{"formula": "wurtzite CoO(0001) with 5.7 bridging OH per nm² (a model of cobalt's native oxide)", "case": "reaction MoCl5 → MoCl5* (between the inhibitors) at a full inhibitor layer of acetic acid (bound by AcOH + OH* → C2H3O2* + H2O; 5.7 per nm²), less one molecule per cell,, 1.40 nm² cell, gas at 10 Pa", "xc": "transition-state theory on rev-vdW-DF2//r²SCAN+rVV10", "remark": "not checked against measurements; from a constrained structure, not a true saddle; its electronic state is in doubt; the product can fall back, so it assumes a further step that takes 1 s; the top may be a constrained point on the way into the layer; this method nearly closes the oxide's gap; with estimated vibrations", "log10 of the net turnover frequency in s⁻¹ at 250 °C, neglecting competing reactions": 3.1, "log10 of the net turnover frequency in s⁻¹ at 400 °C, neglecting competing reactions": -0.5, "log10 of the net turnover frequency in s⁻¹ at 550 °C, neglecting competing reactions": -2.8}
{"formula": "pristine monoclinic HfO2(001)", "case": "Ti atom (in Cl3Ti; bonded to 3 Cl, and to 2 O of the surface) of reacted TiCl4 (split into Cl3Ti (on Hf and O) and Cl (on Hf)), adsorption density 0.95 nm⁻²", "xc": "r²SCAN ΔSCF on r²SCAN+rVV10 geometries", "remark": "not checked against measurements; the surface is metastable, as it has a lower form; other products may be lower; less sure for a transition metal in a compound", "Ti 2p3/2 binding-energy shift excluding final-state relaxation, relative to Ti coordinated to 4 Cl in gaseous TiCl4 [eV]": -0.41}
{"formula": "Si3N4(0001) (β phase, NH2: 6.0 nm⁻², NH: 6.0 nm⁻²)", "case": "C atom (in C5HF6O2, which has no bond to the surface; bonded to 3 F and C; one of 2 alike) of reacted hexafluoroacetylacetone (enol) (split into C5HF6O2 (with no bond to the surface) and H (on N)), adsorption density 0.67 nm⁻²", "xc": "r²SCAN ΔSCF on r²SCAN+rVV10 geometries", "remark": "its lab check passed, but had no case like this; other products may be lower", "C 1s XPS peak position on a binding-energy scale zeroed at the adsorbate-free surface's vacuum level and calibrated with one measured line [eV]": 295.96}
{"formula": "ZrTe3", "sg": "No. 11", "case": "r2SCAN-relaxed structure, b < a < c", "xc": "HSE06 + Boltzmann transport with a constant relaxation time", "remark": "the same calculation in r2SCAN missed its lab check on Hall coefficients for a constant mean free path; without dispersion, so weakly bound layers or chains may lie too far apart; a component's sign depends on the scattering that is assumed; so anisotropic that a polycrystal's value can lie far from the mean; numerically unsure, as it hardly conducts in one direction", "orientationally averaged weak-field ordinary Hall coefficient at 295 K [×10⁻¹⁰ m³/C]": -16.8}
{"formula": "Mo/o-Hf0.5Zr0.5O2/Mo stack in short circuit ((001)-oriented Pca2_1 film, (110)-oriented metal)", "case": "8 cation planes thick, ordered alloy, bcc Mo strained to fit the film, abrupt single-domain model, polarization counted from cubic fluorite, with Nb in place of all the outermost cations and 1/2 O added for each outermost cation at its top interface", "xc": "RPBE on r²SCAN+rVV10 geometries", "remark": "not checked against measurements", "polarisation-induced change in mean electron barrier Δφn (both interfaces, up state minus down state) [eV]": -0.11, "energy difference between polarization states (up minus down) [J/m²]": -0.51}
{"formula": "HN(CH3)2 adsorbed on Si-terminated C54-TiSi2(111)", "xc": "RPBE//rev-vdW-DF2", "remark": "the same calculation in rev-vdW-DF2 missed its lab check", "adsorption energy ΔE_ads (exothermic negative) [eV]": -0.35, "energy of formation from CH4(g), NH3(g) and H2(g) [eV]": 1.84}
{"formula": "Ru(0001), with a quarter layer of O in hcp hollows (2×2)", "case": "Cl atom (bonded to Si; one of 2 alike) of intact adsorbed Si(nPr)Cl3, coverage 0.99 per nm²", "xc": "r²SCAN on r²SCAN+rVV10 geometries", "remark": "at best metastable, as a reacted form is lower", "net Bader charge of the chlorine atom in the ground state [e]": -0.74, "highest minus lowest initial-state Cl 2p3/2 core-level shift (CLS) among like atoms [eV]": 0.06}
{"formula": "hydrogenated amorphous carbon (a-C:H) with 36% H (modelled as C96H54)", "case": "reaction C=C + HF → C(F)-CH of one molecule with one C=C bond, at one 1.35 Å bond picked for a low transition state, with the attacked C bonded to 3 C, and the double bond's other C to 3 C at angles of 109° and 115° to the bond", "xc": "transition-state theory on r²SCAN+rVV10", "remark": "not checked against measurements; the glass is a bond-switching model; may be several orders of magnitude too high; no tunnelling or back reaction", "log₁₀ of the elementary-step rate constant in s⁻¹ once the molecule has reached the bond, at 25 °C": -5.1, "log10 per-bond rate (s⁻¹, equilibrated with 1 bar of gas, 25 °C)": -5.4}
{"formula": "the gas-phase dissociation RuH(PF3)3⁻ → Ru(PF3)3⁻ + H", "xc": "ωB97M-V//ωB97X-D3(BJ)", "remark": "not checked against measurements", "ΔE of dissociation at 0 K [eV]": 3.18}
{"formula": "Rh", "sg": "No. 225", "case": "[100] tensile deformation with full transverse and shear relaxation", "xc": "r2SCAN meta-GGA", "remark": "run without spin, though a magnetic state lies lower at the highest stress; past the first instability in r2SCAN", "length of the most stretched Rh–Rh bond at 27.5% tensile strain [Å]": 3.011, "length of the most stretched Rh–Rh bond at 30% tensile strain [Å]": 3.046, "length of the most stretched Rh–Rh bond at 32.5% tensile strain [Å]": 3.081, "length of the most stretched Rh–Rh bond at 35% tensile strain [Å]": 3.117, "length of the most stretched Rh–Rh bond at 37.5% tensile strain [Å]": 3.153}
{"formula": "α-AlF3", "sg": "R-3c", "case": "interstitial Ti", "xc": "r2SCAN meta-GGA", "remark": "may be far off, from a poor partition", "Bader charge of the Ti atom in charge state +3 [e]": 2.21, "Bader charge of the Ti atom in charge state +2 [e]": 1.66, "Bader charge of the Ti atom in charge state +1 [e]": 1.08, "Bader charge of the Ti atom in charge state 0 [e]": 1.17, "Bader charge of the Ti atom in charge state -1 [e]": 1.01, "Bader charge of the Ti atom in charge state -2 [e]": 1.23}
{"formula": "reaction Al(C2H5)2(Cp)* → Al(C2H5)(Cp)* + C2H5* on Al/Co-terminated CoAl(110)", "xc": "harmonic transition-state theory on r²SCAN+rVV10//rev-vdW-DF2", "remark": "the same calculation in rev-vdW-DF2 missed its lab check on barriers; the program warned about an electronic state; the slab's lower magnetic state isn't used", "log10(k1/s⁻¹), forward step, T = 200 °C": 13.0, "log10(k1/s⁻¹), forward step, T = 300 °C": 12.9, "log10(k1/s⁻¹), forward step, T = 400 °C": 12.9, "base-10 logarithm of the per-site reverse rate constant in s⁻¹ at 300 °C and unit coverages": 8.2, "log10 of the reactive sticking coefficient at 300 °C": 0.0}
{"formula": "rutile TiO2 with 2 Zr for Ti in 8 formula units", "case": "one quasi-random cell, stress-free, space group P1, the ideal rutile cell's axes a ≤ b", "xc": "DFT (PBEsol)", "remark": "not checked against measurements; the cell is polar, so this may be a frozen ferroelectric's response; undoped rutile TiO2 comes out much too soft; includes local shifts around the defects", "ionic polarization calculated from formal charges [μC cm⁻²]": 10.9}
{"formula": "the aqueous cleavage of the Si-O bond of Si(CH2SiH3)(OH)2-OSiH3 (a cluster model of a low-k film or a silane's monolayer) by acid hydrolysis with H3O⁺", "case": "3 further explicit waters, etchant at 1 mol/L, associative path", "xc": "ωB97M-V/SMD//B3LYP-D4", "remark": "this method missed its lab check; the change with temperature is unreliable; probably too high, as the hydronium must stay beside the bond", "effective activation Gibbs energy at 80 °C (maximum rise above the lowest preceding minimum, reactants included) [kJ mol⁻¹]": 109.7, "log10 of the per-bond transition state theory rate in s⁻¹ at 80 °C in 1 M etchant": -3.4, "effective activation Gibbs energy at 160 °C (maximum rise above the lowest preceding minimum, reactants included) [kJ mol⁻¹]": 125.7, "log10 of the per-bond transition state theory rate in s⁻¹ at 160 °C in 1 M etchant": -2.2}
{"formula": "a-InGaZnO4 (low density, 4.75 g/cc)", "case": "O atom (bonded to 1 In, 1 Ga and 1 Zn; 3.06 Å from the defect) at an O vacancy (charge 0; the missing O was bonded to 2 In and 1 Ga; nearest metals In at 1.7 Å, Ga at 1.7 Å, In at 1.8 Å, Zn at 3.4 Å and In at 3.8 Å)", "xc": "LAK on r²SCAN geometries", "remark": "such values missed their lab check; a learned potential made the glass; the sign means little, as η is near 1", "¹⁷O NMR quadrupolar coupling parameter C_Q [MHz]": -4.49}
{"formula": "Cu2O(100) with 5.6×10¹⁴ cm⁻² bridging OH (copper native oxide model)", "case": "reaction [C2H5O]* + Hf(NMe2)4 → NMe2* + [C2H5O]Hf(NMe2)3 (Hf(NMe2)4 = tetrakis(dimethylamido)hafnium) at a full inhibitor layer of ethanol (bound by EtOH + OH* → C2H5O* + H2O; 5.6 per nm²), A = 1.43 nm² per cell", "xc": "rev-vdW-DF2//r²SCAN+rVV10", "remark": "not checked against measurements", "ΔE_rxn (separated reactants → separated products) [eV]": 0.41}
{"formula": "single Pd atom on S-deficient freestanding monolayer 1H-NbS2, one S atom removed from the top surface", "xc": "rev-vdW-DF2", "remark": "the same calculation in r2SCAN+rVV10 missed its lab check", "E_ads at the most favorable site, referenced to the isolated atom, positive for binding [eV]": 3.68, "energy at the top of the pass-through barrier, relative to the atom far from the sheet [eV]": -1.74, "adsorption energy at the most stable site relative to bulk Pd, negative if more stable than the bulk [eV]": 0.34, "transition-state energy for passing through the sheet, relative to bulk Pd [eV]": 2.28, "energy of the lowest-energy site referenced to the adatom on the pristine sheet [eV]": -0.37, "ΔETS for passing through the sheet (ref. adatom on pristine sheet) [eV]": 1.57}
{"formula": "Kr–Ta pair (neutral atoms, isolated)", "case": "lowest electronic state found, classical scattering, repulsive part of the potential, vs. center-of-mass energy", "xc": "scalar-relativistic Hartree-Fock", "remark": "not checked against measurements", "diffusion cross-section Q⁽¹⁾ at E = 100 eV [Å²]": 5.25, "diffusion cross-section Q⁽¹⁾ at E = 300 eV [Å²]": 3.25, "diffusion cross-section Q⁽¹⁾ at E = 1000 eV [Å²]": 1.78, "diffusion cross-section Q⁽¹⁾ at E = 3000 eV [Å²]": 0.989}
{"formula": "GaN(000-1)-(2×2)-Ga_ad, clean surface", "case": "reaction HCl(g) → Cl* + H* (dissociative adsorption; Cl goes to the Ga adatom and H to the N rest atom) at an adatom and the nearest rest atom (bare Ga and bare N), A = 1.05 nm² per surface cell", "xc": "RPBE//r²SCAN+rVV10", "remark": "not checked against measurements", "ΔE_rxn from the separated reactants to the product [eV]": -3.42}
{"formula": "a 5-atom Co cluster on Cu(111)", "case": "lowest form found, unreacted with the surface", "xc": "r²SCAN+rVV10", "remark": "this method missed its lab check; the reference is hcp Co, though this method puts fcc lower", "energy per atom above the bulk-metal reference [eV]": 1.20}
{"formula": "amorphous In-Ga-Zn oxide (In:Ga:Zn = 1:3:6)", "case": "Zn atom (bonded to 4 O; 3.68 Å from the defect) (the higher in coupling of 2 such) at an O vacancy holding one H (charge -1; as H on metal; the missing O was bonded to 1 Ga and 3 Zn; nearest metals Zn at 1.4 Å, Zn at 1.4 Å, Zn at 1.6 Å, Zn at 3.4 Å and Zn at 3.4 Å)", "xc": "LAK on r²SCAN geometries", "remark": "such values missed their lab check; a learned potential made the glass; metals trap two of the electrons, and in HSE06 such forms are almost never as stable as charge +1", "QCC C_Q for Zn-67 [MHz]": 33.7}
{"formula": "OH-terminated amorphous SiO2 (4.1 OH nm⁻²)", "case": "Si atom (in SiH; bonded to H, and to 3 O of the surface) of the adsorbed product of the step O-H* + (O)2SiHCl* → (O)3SiH* + HCl (earlier: SiHCl3 binds at O-H and loses Cl as HCl, then the grafted group loses Cl as HCl to another O-H), adsorption density 0.69 nm⁻²", "xc": "r²SCAN on r²SCAN+rVV10 geometries", "remark": "one small patch, and a learned potential made the glass; the surface is metastable, as it has a lower form; the product may have lower forms", "net Bader charge of the silicon atom in the ground state [e]": 3.08, "Bader charge of Si with the core hole (hole charge included) [e]": 2.97, "ΔN_Bader of the adsorbate (core-hole state minus ground state, overestimates charge transfer)": 0.60}
{"formula": "polar dissociation of an isolated MoO2(NH2)2 molecule to MoO(NH2)2⁺ and O⁻ by electron impact", "xc": "r²SCAN-D4//ωB97X-D3(BJ)", "remark": "not checked against measurements", "thermodynamic threshold energy at 0 K [eV]": 12.34}
{"formula": "the gas-phase ion-pair formation e⁻ + AlCl2(NSi2H6) → AlCl(NSi2H6)⁺ (rearranged) + Cl⁻ + e⁻", "xc": "r²SCAN-D4//ωB97X-D3(BJ)", "remark": "not checked against measurements", "thermodynamic threshold energy at 0 K [eV]": 8.31}
{"formula": "[Bi(C3H4N2)(H2O)7]3+ in water", "case": "dodecahedral, singlet, ligand bound by 1 ring N, protonated at ring N; ligand, in any protonation state: imidazole", "xc": "ωB97M-V/SMD//B3LYP-D4 with no outer waters", "highest occupied orbital eigenvalue εH [eV]": -9.560, "E_LUMO (possibly a diffuse state) [eV]": 0.361, "implicit-solvent free energy of solvation [kJ mol⁻¹]": -1690.5, "dipole moment (origin at the center of mass) [D]": 7.49}
{"formula": "zinc-blende InP", "sg": "F-43m", "case": "P on In's site, charge +2, Td symmetry, local vibrational mode: the highest of 2 found about its light atoms, 3-fold degenerate", "xc": "r2SCAN meta-GGA", "remark": "further local modes may be missing", "vibrational frequency in the harmonic approximation [cm-1]": 380, "harmonic frequency calculated in the 64-atom host supercell with one k-point [cm-1]": 384}
{"formula": "O vacancy in the vicinity of the a-InGaZnO4/a-Al2O3 interface", "case": "0.4 Å into the amorphous Al2O3 from interface 2, total charge +2, reaction: H in the O vacancy + H on a nearby anion → the vacancy + H2", "xc": "r²SCAN + transition-state theory with a kT/h prefactor", "remark": "one path at one site in one model; not checked against measurements", "log10 of the zero-point-energy-corrected forward reaction frequency in Hz (s⁻¹) at 125 °C": -5.1, "log10 of the zero-point-energy-corrected forward reaction frequency in Hz (s⁻¹) at 400 °C": 2.5}
{"formula": "the gas-phase dissociative ionization e⁻ + HCNH → NH + CH⁺ + 2 e⁻", "case": "parent molecule: iminomethyl radical", "xc": "B2GP-PLYP-D3(BJ)//ωB97X-D3(BJ)", "remark": "not checked against measurements", "thermodynamic threshold energy at 0 K [eV]": 17.74}
{"formula": "OH-terminated a-Al2O3 (7.2 groups/nm²) following O–H* + Ru(C5H4C2H5)2(g) → O–Ru(C5H4C2H5)* + C5H5C2H5(g)", "case": "reaction Ru(EtCp)* + H2 → RuH(EtCp)* + H* (with that H on an atom that held the fragment), A = 1.11 nm² per cell", "xc": "HSE06-D3(BJ)//r²SCAN+rVV10", "remark": "not checked against measurements; one patch of a glass that a learned potential made; the adsorbed molecule has a nearly broken bond; the slab has a lower form", "barrier height measured from the adsorbed state [eV]": 0.88}
{"formula": "oxygen-vacancy–fluorine complex near the interface of an amorphous HfO2 film on amorphous InGaZn4O7", "case": "a-InGaZn4O7 side of interface 2, d = 0.9 Å", "xc": "HISS", "remark": "one site in one model; a nearby site is lower; a lower state of another sort isn't counted; a lower structure may be missing; not checked against measurements", "binding energy of F relative to a free F atom (positive if bound), Fermi level at the VBM of amorphous InGaZn4O7 [eV]": 3.90, "binding energy of F relative to a free F atom (positive if bound), Fermi level at midgap of amorphous InGaZn4O7 [eV]": 5.60}
{"formula": "GaSb", "sg": "No. 216", "case": "(111) intrinsic stacking fault, short supercell", "xc": "HSE06 on r²SCAN geometries", "remark": "the same calculation in r2SCAN missed its lab check on alloys", "fault energy per unit area [mJ/m²]": 42.1}
{"formula": "an isolated pair of neutral S and Bi atoms", "case": "lowest electronic state found, positive if the Bi end is positive", "xc": "scalar-relativistic r²SCAN", "dipole moment at a separation of 0.3 Å [D]": 0.92, "dipole moment at a separation of 0.35 Å [D]": 1.82, "dipole moment at a separation of 0.4 Å [D]": 2.40, "dipole moment at a separation of 0.45 Å [D]": 3.90, "dipole moment at a separation of 0.5 Å [D]": 0.53, "dipole moment at a separation of 0.6 Å [D]": -2.72}